Calculated properties

When a shorted capacitor of wurtzite ZnO (0001) between N-ended TiN(111) electrodes (8 cation planes thick, rock-salt TiN strained to fit the film, single domain) is calculated with LDA on r²SCAN+rVV10 geometries (remark: not checked against measurements; an electrode reconstructed; an interface reacted; a band edge may be pinned at the Fermi level), the out-of-plane electric field in the film (negative when opposite to the polarization) is -1.7 MV/cm. We ran r²SCAN on HSE06 geometries on a complex of a Ge dopant on a Ga site and a Cd dopant on a Ga site in gallium nitride (GaN) (charge +1, spin 1/2, about C1 symmetry, nucleus: Ga with 4 N at 1.93 to 1.95 Å, 1.95 Å from the atom with the most spin, the higher in isotropic coupling's size of 2 such) (remark: the isotropic part lacks core polarization; in a test radical the isotropic part was over 25% off the all-electron value) and found that its gallium-69 contact hyperfine constant is -71.4 MHz and its b(⁶⁹Ga) (axial hf term, A∥ = a + 2b) is 1.73 MHz. When outward diffusion of N at the Si-terminated C49-TiSi2(021) surface (axes a < c < b, 1.2 N atoms/nm², from its most stable site up to 2.37 Å deep to that on the surface) is calculated with r²SCAN+rVV10 on rescaled rev-vdW-DF2 geometries (remark: not checked against measurements; the real surface would probably be partly covered by its own adatoms), the Ea (overall, without ZPE) is 0.95 eV. We ran ωB97M-V/SMD//B3LYP-D4 with no outer waters on [Mo(C2H3O2)(H2O)5]²⁺(aq) (octahedral, quartet, ligand bound by 1 carboxyl O; ligand, in any protonation state: acetate) and found that its Mo–O(carboxyl) Wiberg bond index is 0.50, its minimum molybdenum–water Wiberg bond index is 0.32 and its maximum Mo–OH₂ Wiberg bond index is 0.40. We ran r²SCAN with semicore states on an In atom (bonded to 5 O at 2.05 to 2.41 Å) in indium gallium oxide (amorphous, 2 In per 1 Ga) (quenched sample no. 3, free of defects) (remark: such values missed their lab check, which had only other elements; a learned potential made the glass) and found that its ¹¹⁵In NQCC (C_Q) is -371 MHz. When the reaction IrF6* → IrF5* + F* on Si-terminated IrSi(011) (axes b < a < c) precovered with 7.6 I per nm² (1.57 nm² cell) is calculated with RPBE//rev-vdW-DF2 (remark: the layer rearranges into a higher form than its reference, and a lower one may exist; the clean surface's value is doubtful), the ΔETS relative to the clean surface (gas-phase reference for both) is 2.77 eV. We ran r²SCAN+rVV10 on polar orthorhombic (Pca21) HfO2 with N on 3.12% of the anion sites and H on 3.12% of the anion sites (homogeneous switching, Pca2_1 → Pbcm → Pca2_1 with O crossing the cation planes, stress-free Hf32O60N2H2 cell) and found that its mean anion travel with respect to the cation sublattice is 0.700 angstrom and its Z* of an anion averaged over its travel is -1.97 e. We ran r²SCAN ΔSCF on a Ga atom (neighbours O at 1.89, 1.93, 2.02 and 2.06 Å; H at 1.60 Å; nearest metal In at 3.05 Å; 1.6 Å from the defect) at an O vacancy holding one H (charge +1; as H on metal; the missing O was bonded to 2 Ga; nearest metals Ga at 1.8 Å, Ga at 2.4 Å, Zn at 2.7 Å, Ga at 2.9 Å and Zn at 3.0 Å) in amorphous mixed oxide of indium, gallium and zinc in the atomic proportions 1:4:1 (remark: not checked against measurements; a learned potential made the glass; without the cell's charged background, about 0.2 eV higher per unit of positive charge) and found that its XPS chemical shift ΔEb of the Ga 2p level relative to its mean in the defect-free film is -0.01 eV. We ran PBEsol on the band of the O-H stretch of hydrogen-bonded OH bonded to Si (one mode per cell) at the reacting site after the step O-H* + Hf(MeCp)2Me(OMe) → O-Hf(MeCp)2Me* + MeOH on low-cristobalite SiO2(101) (single-silanol coverage: 4.9 nm⁻²) (1.6 nm² surface cell) (remark: such values missed their lab check in r2SCAN+rVV10; the product may have lower forms) and found that its harmonic wavenumber is 3371 cm⁻¹. When an isolated Cr adatom on Ta(100) is calculated with r²SCAN+rVV10 (remark: functionals disagree on its spin), the d_min(adatom–Ta) at the saddle point of the lowest-energy hopping path is 2.34 angstrom, the hTS of the easiest hop (zero at the clean surface's outermost atom) is 1.10 angstrom, the Bader charge at the saddle point for the most favorable hop is -0.15 e and the absolute value of the Hirshfeld-projected spin moment on the adatom, easiest-hop TS is 2.79 μB. When Os on Ge's site in rutile GeO2 (P42/mnm) (net spin 3 μB at charge +1 and 2 μB at charge 0) is calculated with r²SCAN (remark: the spin is unsure; such values missed their lab check), the PL band width W(0 K) for electron capture by the +1 state is 0.52 eV. We ran r²SCAN on an Mo-site Cu substitution at the coincidence interface joining tetragonal MoSi2(110) to Si-terminated 3C-SiC(111) (solute coverage 1 atom per 0.71 nm², 4:9 coincidence cell, 0.1° rotation, SiC strained -2% and -2.3%) (remark: not checked against measurements; an idealized interface, with no sites tried inside the SiC) and found that its ΔEFS of a substitutional solute, bulk MoSi2 site to MoSi2 fracture surface (negative if bound) is -3.03 eV. When the protonolysis reaction TaBr4F(g) + HF(g) → TaBr3F2(g) + HBr(g) is calculated with r²SCAN-D4//ωB97X-D3(BJ) (remark: the same calculation in ωB97M-V missed its lab check on activation energies), the enthalpy of activation at 298 K (singlet pathway, from separated reactants) is -19.6 kJ/mol. We ran r²SCAN+rVV10 on an O atom (bonded to N, and to Hf of the surface) of intact adsorbed N2O on hydroxylated (001) surface of monoclinic HfO2 with 7.6 bridging OH groups per nm² (surface coverage 0.95 nm⁻²) and found that its O-N bond distance is 1.19 angstrom, its adsorbate–surface O–Hf bond length is 2.59 angstrom and its height above the topmost non-hydrogen atom of the adsorbate-free surface is 1.1 angstrom. We ran r²SCAN-D4//ωB97X-D3(BJ) on the gas-phase formation of TaClI4 and BCl2I from TaI5 and BCl3 via ligand exchange (remark: not checked against measurements) and found that its TS enthalpy at 298 K relative to separated reactants (singlet pathway, step 2 of 2) is 22.8 kJ/mol. We ran HSE06 ΔSCF on r²SCAN+rVV10 geometries on a surface N atom (bonded to 2 H and Al, and to Al of the adsorbate; 0.1 Å above the adsorbate-free surface's top heavy atom; one of 2 alike) beside intact adsorbed AlCl3 on AlN(10-10) with coadsorbed NH2 and H, one on each first-layer Al and N atom, respectively (surface coverage 1.08 nm⁻²) (remark: its lab check passed, but had no case like this) and found that its N 1s core-level binding energy (CLBE, from the surface's pre-adsorption vacuum level, aligned to one measured peak) is 403.27 eV and its binding energy offset of the nitrogen 1s photoemission peak from the substrate's own peak is 2.33 eV.